HSE06 hybrid DFT gives Fe on Ga's site next to Ge on Ga's site in wurtzite GaN [P63mc] (charge +1, spin 5/2, about Cs symmetry, nucleus: N with 1 Ge at 1.88 Å, 2 Ga at 1.98 Å and 1 Fe at 2.01 Å, 2.01 Å from the atom with the most spin) an isotropic ¹⁴N hfcc of 4.78 MHz, a ¹⁴N dipolar HFCC A_dip (A∥ = A_iso + 2A_dip) of 1.00 MHz, a ¹⁴N nuclear quadrupole coupling constant of 1.48 MHz, an EFG asymmetry parameter η of 0.69, a site spin magnetisation (Voronoi-cell integration) of 0.134 electrons and a spin-up minus spin-down s occupation in the atom's PAW sphere of 0.009 electrons.

r2SCAN meta-GGA predicts that C on O's site in hexagonal La2O3 [P-3m1] (net spin 2 μB at charge 0 and 1 μB at charge -1) (remark: such barriers missed their lab check, and real ones can be far lower) has a classical barrier for electron capture at charge state 0 (configuration-coordinate diagram) of 0.53 eV and a Marcus-theory energy barrier to electron capture, initial charge 0 of 0.54 eV.

r2SCAN+rVV10 gives fluorinated α-Al2O3(0001), with 15.3 bridging F per nm² (1.37 nm² cell) a highest occupied energy level in the top half of the slab with respect to vacuum of -9.32 eV and a local LUMO energy in the slab's upper half (vacuum level as zero) of -1.61 eV.

transition-state theory on PBEsol with r2SCAN+rVV10's prefactor predicts that an individual S atom on the (100) surface of Ag (remark: the same calculation in r2SCAN+rVV10 missed its lab check on barriers) has an adatom hop rate per path along the easy diffusion direction at 25 °C of 0.016 s⁻¹, an adatom hop rate per path along the easy diffusion direction at 100 °C of 12 s⁻¹, an adatom hop rate per path along the easy diffusion direction at 250 °C of 24000 s⁻¹ and an adatom hop rate per path along the easy diffusion direction at 400 °C of 1.6e+06 s⁻¹.

LAK on r2SCAN geometries gives a Ga atom (bonded to 4 O; to 5 O without the defect; 2.18 Å from the defect) at an O vacancy (charge 0; the missing O was bonded to 2 In and 1 Ga; nearest metals In at 1.9 Å, In at 2.1 Å, Ga at 2.2 Å, In at 3.6 Å and In at 3.6 Å) in amorphous InGaO_x (In/Ga = 2/1) (remark: such values missed their lab check; a learned potential made the glass; it may ionize in a larger cell) a ⁷¹Ga quadrupole coupling C_Q (eQV_zz/h) of 21.5 MHz.

DFT (PBEsol) predicts that diffusion of the interstitial N along the coincidence interface of RuAl(110) with Ti-terminated TiN(111) (matched at 13:21 surface cells, rotated by 11.3°, TiN strained by 1.7% and -1.2%) (remark: the same calculation in r2SCAN missed its lab check; an idealized interface) has a ΔE_seg (reference: same defect in bulk RuAl, negative = segregation favored) of -2.33 eV.

r2SCAN with semicore states gives a Ga atom (bonded to 4 O at 1.83 to 1.87 Å) (the higher in coupling of 2 such) in amorphous GaZnO_x (Ga/Zn = 2/1) (quenched sample no. 5, free of defects) (remark: such values missed their lab check; a learned potential made the glass) a ⁷¹Ga quadrupole coupling C_Q (eQV_zz/h) of 15.3 MHz.

HSE06 on r2SCAN geometries predicts that cleavage through a sheet of As on Si sites in the (111) plane of Si [Fd-3m] (3.9 As per nm² or 1 per 2 primitive cells of the plane, neutral cell, cut between atomic planes 2.36 Å apart) (remark: not checked against measurements; may depend on the slab's thickness; less certain, as the guest may lift the face's reconstruction) has an E_seg per As atom (bulk → relaxed cleavage surface, negative values weaken cohesion) of -1.91 eV, a relative change in relaxed work of separation with respect to the pure crystal of -39.1 % and an ideal work of separation to form two relaxed surfaces of 1.864 J/m².

RPBE on r2SCAN+rVV10 geometries predicts that a Pca2_1 Hf₀.₅Zr₀.₅O₂(111) ferroelectric capacitor with Ir(111) electrodes under short-circuit boundary conditions (6 cation planes thick, ordered alloy, fcc Ir strained to fit the film, abrupt single-domain model, polarization counted from cubic fluorite, with 1/2 O added for each outermost cation at its top interface) (remark: not checked against measurements; such voltages were far off in lab checks, mostly with the wrong sign) has a top-minus-bottom electron barrier asymmetry at D = 0, expressed as a voltage of 0.48 V.

PBEsol on HSE06 geometries gives a Cu interstitial paired with a substitutional Mg impurity at the Hf site in monoclinic hafnia [P2₁/c] (charge +2, spin 1/2, about C1 symmetry, nucleus: O with 3 Hf at 2.05 to 2.14 Å, 2.64 Å from the atom with the most spin) a ¹⁷O isotropic hyperfine coupling constant of -8.86 MHz, an anisotropic ¹⁷O hyperfine coupling constant b (A∥ = a + 2b) of -20.2 MHz, a quadrupolar coupling constant χ of oxygen-17 of -1.98 MHz and a site spin magnetisation (Voronoi-cell integration) of 0.129 electrons.

HSE06-D3(BJ)//r2SCAN+rVV10 with a ωB97M-V cluster correction gives the reaction N-AlMe(OiPr)* + N2H4 → N-Al(OiPr)(NHNH2)* + CH4 (co-reactant's ligand exchange; following N-H* + AlMe2(OiPr) → N-AlMe(OiPr)* + CH4; the grafted Al is bonded to one N and two NH2 of the surface) on β-phase Si₃N₄(0001) at coverages of 6.0 NH₂ nm⁻² and 6.0 NH nm⁻² (lateral cell size 1.50 nm²) (remark: not checked against measurements) an E(pre-reaction complex) − E(surface) − E(gas-phase reactant) of -0.51 eV, a ΔE_rxn (separated reactants → separated products) of -1.00 eV, an energy of reaction with all products still adsorbed, relative to the isolated reactants of -1.17 eV and a gaseous product desorption energy of 0.17 eV.

r2SCAN+rVV10//rev-vdW-DF2 predicts that Rh(MeCp)(chd) adsorbed on Rh(111) precovered with 5.7 NH per nm² (1.57 nm² cell, chd: 1,3-cyclohexadiene) (remark: the same calculation in rev-vdW-DF2 missed its lab check on clean surfaces; the slab's lower magnetic state isn't used) has an adsorbate binding energy (negative = attractive) of -1.05 eV.

binary-encounter-Bethe (BEB) theory on G0W0 levels//ωB97X-D3(BJ) gives gaseous SiCl2(NH2)2 (name: diaminodichlorosilane) (remark: this method missed its lab check) a maximum of the total ionization cross section σ_ion(E) for electron collisions of 15.0 Å².

HSE06 + transition-state theory with r2SCAN prefactors gives O-site Cl in amorphous In-Zn mixed oxide ([In]:[Zn] = 1:2) (avg. over sites) (remark: a learned potential made the glass; not checked against measurements; a lower hop is often missed; one hop doesn't show how mobile it is) a log10 of the Cl hopping rate in s⁻¹ over the lowest barrier, charge state +1, at 100 °C of -13.5, a log10 of the Cl hopping rate in s⁻¹ over the lowest barrier, charge state +1, at 250 °C of -5.9 and a log10 of the Cl hopping rate in s⁻¹ over the lowest barrier, charge state +1, at 400 °C of -1.7.

PW6B95-D3(BJ)//ωB97X-D3(BJ) predicts that the gas-phase ligand exchange Ti(CH3)F3 + Al(CH3)3 → Ti(CH3)2F2 + Al(CH3)2F (remark: not checked against measurements) has a ΔH of reaction at 298 K of 4.8 kJ mol⁻¹.

PBEsol on r2SCAN geometries gives vacancy-mediated Rh diffusion in molybdenum disilicide (MoSi₂) [I4/mmm] (at a Mo lattice site with a paired Mo vacancy, rich limits bounded by the pure elements or by spontaneously forming vacancies, no competing compounds included) (remark: the same calculation in r2SCAN missed its lab check; may not be converged with the cell's size; an upper bound; diffusion in real samples may be far faster) a Mo-rich activation energy for diffusion via equilibrium vacancies of 9.66 eV and a Si-rich activation energy for diffusion via equilibrium vacancies of 7.86 eV.

r2SCAN meta-GGA gives an O atom (bonded to 1 In and 3 Zn; 2.70 Å from the defect) at an O vacancy (charge 0; the missing O was bonded to 1 In and 2 Zn; nearest metals Zn at 1.7 Å, In at 1.8 Å, Zn at 2.4 Å, In at 3.5 Å and In at 3.5 Å) in amorphous InZnO_x (In/Zn = 2/1) (remark: such values missed their lab check; a learned potential made the glass; includes a lasting rearrangement of the glass; the sign means little, as η is near 1) a C_Q(¹⁷O) of 4.02 MHz and an EFG asymmetry parameter η of 0.91.

PBEsol ΔSCF on r2SCAN+rVV10 geometries gives a C atom (in a molecule with no bond to the surface; bonded to H and 2 C; one of 5 alike) of intact adsorbed aniline on H/Ru(0001) (1 ML, fcc hollow) (coverage 0.99 × 10¹⁴ cm⁻²) (remark: not checked against measurements) a core-level C 1s binding-energy shift (relative to C bonded to H and 2 C in gaseous aniline, a mean over 5 such atoms, after adding the adsorbate-free surface's work function) of -1.07 eV.

r2SCAN+rVV10 gives the ligand transfer Cl* + H(Me2amd) → Me2amd* + HCl (Me2amd = N,N'-dimethylacetamidinate), which hands Me2amd to a top Co atom (originally bonded to 5 Cl) on CoCl₂(10-14) (A = 1.49 nm² per surface cell) (remark: this method missed its lab check on barriers; a lower path may exist; the product has a lower form; the saddle may be that of another motion) an overall activation energy with desorption included, taken as the largest climb from any state to a later one of 2.23 eV.

DD-PBE0 on HSE06 geometries gives a substitutional Mg impurity at the Si site paired with a substitutional Ga impurity at the Si site in 4H-silicon carbide [P6₃mc] (4H polytype, charge 0, spin 3/2, on the hexagonal site of Si and the quasi-cubic site of Si, about Cs symmetry, nucleus: C with 3 Si at 1.86 Å and 1 Mg at 2.17 Å, 3.34 Å from the atom with the most spin) a carbon-13 contact hyperfine coupling of 12.6 MHz, a dipolar part of the ¹³C hyperfine interaction, (A∥ − A_iso)/2 of 11.6 MHz and a site spin magnetisation (Voronoi-cell integration) of 0.376 electrons.

HSE06 on r2SCAN geometries predicts that Cl-doped ZnSe (F-43m, 6.9×10²⁰ cm⁻³, 3.12% of Se sites substituted) (regularly spaced neutral dopants, constrained to the pristine r2SCAN cell, no SO coupling) (remark: this method missed its lab check) has an optical bandgap increase with EF raised rigidly in the undoped host bands to give the same electron count of 1.325 eV, an optical effective mass m*_opt from rigidly filling the undoped host's conduction band with as many electrons of 0.370 m_e and an unscreened plasma energy of the undoped host in the rigid-band approximation at the same electron concentration of 1.60 eV.

ωB97M-V//ωB97X-D3(BJ) predicts that the gas-phase protolysis GaH2(CH3) + H2 → GaH3 + CH4 has a ΔH of reaction at 298 K of -25.4 kJ mol⁻¹, a reaction Gibbs energy ΔrG at 100 °C and 1 bar of -23.3 kJ mol⁻¹, a reaction Gibbs energy ΔrG at 200 °C and 1 bar of -22.6 kJ mol⁻¹, a reaction Gibbs energy ΔrG at 300 °C and 1 bar of -21.5 kJ mol⁻¹ and a reaction Gibbs energy ΔrG at 400 °C and 1 bar of -20.2 kJ mol⁻¹.

ωB97M-V/SMD//B3LYP-D4 gives the wet-etch step in which H₂O₂ cleaves the Ga-N bond of GaF₂(H₂O)-NHGa(OH)₂(H₂O), a cluster representing GaN, in water without breaking its own O-O bond (3 extra explicit H2O, [etchant] = 1 M, incoming ligand coordinates to the metal first) (remark: this method missed its lab check; includes the metal's uptake of water; the metal may hold too few waters; forms with a further bridge, which can be much lower, were left out) an electronic energy change on forming the reactant complex from the isolated reactants of -86.8 kJ mol⁻¹, an electronic energy of the first transition state relative to the separated reactants (2 Ga-O bonds form and H transfer) of -43.8 kJ/mol, an electronic energy, with respect to the isolated reactants, of the intermediate with the bond unbroken and a new group other than H2O bound to the metal centre of -74.7 kJ mol⁻¹, a ΔE_elec of the Ga–N bond-breaking transition state TS2 vs. separated reactants of -9.8 kJ mol⁻¹ and an Eel(product complex) − Eel(separated reactants) of -91.5 kJ mol⁻¹.

HSE06 ΔSCF on r2SCAN+rVV10 geometries gives a surface In atom (bonded to 3 P, and to N of the adsorbate; 0.5 Å below the adsorbate-free surface's top heavy atom) beside intact adsorbed NH3 on bare InP(110) surface (coverage 0.68 × 10¹⁴ cm⁻²) (remark: its lab check passed, but had no case like this; its calibration, in a metal, may not carry over) an In 3d5/2 core-level binding energy (CLBE, from the surface's pre-adsorption vacuum level, aligned to one measured peak) of 449.22 eV.